DFT results

| crystal | system | functional | remark | transition-state energy (relative to the separated reactants) [eV] | activation barrier (from the adsorbed state) [eV] | shift of the transition-state energy by the inhibitor (inhibited less uninhibited surface, each at its best site) [eV] |
|---|---|---|---|---|---|---|
| amorphous SiO₂ film surface with an areal OH density of 4.1/nm² | reaction O-H* + Mo(PhEt)2 → O-Mo(PhEt)(PhEt·H)* (Mo(PhEt)2 = bis(ethylbenzene)molybdenum) at a full inhibitor layer of (dimethylamino)trimethylsilane (bound by SiMe3(NMe2) + H* → SiC3H9* + C2H7N; 2.8 per nm²), less one molecule per cell,, 1.45 nm² of surface per supercell | HSE06-D3(BJ)//r²SCAN+rVV10 | not checked against measurements; a spectator ligand has slipped on or left its metal; from a constrained structure, not a true saddle; one patch of a glass that a learned potential made; the slab has a lower form | 1.74 | 2.68 | 1.83 |